The (10-10) surface of Zr2NiZn3 (space group P63/mmc) (4.4 Å film) was studied in HISS, where its calculated band gap equals 0.00 eV.
Within DFT-r2SCAN, Fe4SiGe3 (space group R3) is found to have a calculated band gap of 0.00 eV.
YO2 (space group C2/m) was studied in DFT-HSE06, where its calculated band gap equals 5.66 eV.
Ca2SnTe3 (space group Immm) was studied in DFT-r2SCAN, where its calculated band gap equals 1.35 eV.
The (001) surface of Pt5Ni4 (space group C2/m) (slab thickness = 7.6 Å) was studied in HISS, where its calculated band gap equals 0.00 eV.
The (110) surface of CoPtNi3 (space group I4mm) (slab thickness = 3.6 Å) was studied in DFT-PBEsol, where its calculated band gap equals 0.00 eV.
CdHg4SeTe4 (space group Imm2) was studied in DFT-r2SCAN, where its calculated band gap equals 0.00 eV.
NiPd7Cu2 (space group Amm2) was studied in DFT-HSE06, where its calculated band gap equals 0.00 eV.
Within DFT-PBEsol, Sc8Te11Se (space group C2) is found to have a calculated band gap of 0.00 eV.
The (110) surface of Si2C (space group I41/amd) (slab thickness = 6.9 Å) was studied in DFT-r2SCAN, where its calculated band gap equals 0.00 eV.
Within DFT-r2SCAN, the (001) surface of VB3 (space group C2/m) (slab thickness = 11.0 Å) is found to have a calculated band gap of 0.00 eV.
Within HSE03, a (010)-oriented slab of SrAg2In5 (thickness t ≈ 12 Å (ordered-cell indices), Pb substitution at the outermost In sites) is found to have a calculated band gap of 0.00 eV.
Within DFT-HSE06, the (11-20) surface of AgInSn (space group R3m) (slab thickness = 5.0 Å) is found to have a calculated band gap of 0.00 eV.
Within PBEsol+DMFT, the (010) surface of TiVO3 (space group P21/m) (slab thickness = 10.1 Å) is found to have a calculated band gap of 0.00 eV.
In experiments on In (I4/mmm), the band gap is 0 eV (a metal, no gap). Within HSE03, hcp In (space group P63/mmc) is found to have a calculated band gap of 0.00 eV.
The (101) surface of MgSc5Ir4 (space group P4/mmm) (slab thickness = 12.3 Å) was studied in r2SCAN-L, where its calculated band gap equals 0.00 eV.